Task: estimate the DFT-r2SCAN result for MgTi4O9 in C2/m.
Answer: shear modulus 59 GPa and Young's modulus 160 GPa

Q: What does r2SCAN+U give for AlMoO3 in C2/c, No. 15?
A: The shear modulus is 52 GPa and the Young's modulus is 141 GPa.

Q: What does DFT-PBEsol give for Ni6Si2B in P-62m, No. 189?
A: The shear modulus is 85 GPa and the Young's modulus is 228 GPa.

Q: What does DFT-r2SCAN give for Y3AgN in Imma, No. 74?
A: The shear modulus is 46 GPa and the Young's modulus is 117 GPa.

Task: estimate the r2SCAN+rVV10 result for Sr2As in I4/mmm.
Answer: shear modulus 26 GPa and Young's modulus 62 GPa

Task: estimate the r2SCAN+rVV10 result for In5Bi3 in I4/mcm, No. 140.
Answer: shear modulus 7 GPa and Young's modulus 20 GPa

Task: estimate the r2SCAN+rVV10 result for K2NiF4-type Sr2TiO4.
Answer: shear modulus 84 GPa and Young's modulus 212 GPa

Task: estimate the DFT-r2SCAN result for DyCu4Zn2 in I4/mmm.
Answer: shear modulus 43 GPa and Young's modulus 114 GPa